DFT results

Calculations on thermal ALD of Ru on Ru(0001) from Ru(CH2CHCH2)2(cod), then O2, then NH3 (doses: 10 Pa for 2 s then 100 Pa for 10 s then 100 Pa for 10 s, with 5 s purges, cod: 1,5-cyclooctadiene) with a mean-field microkinetic model on RPBE//rev-vdW-DF2 (worse than guessing on published processes) (remark: this model missed its lab check; the model has no sink for the precursor's carbon, so any that stays limits growth; etching; that may be false, as this functional puts deposition too far uphill; etching may be this functional's error) yield a net per-cycle Ru growth at 400 °C of -1.2 atoms/nm².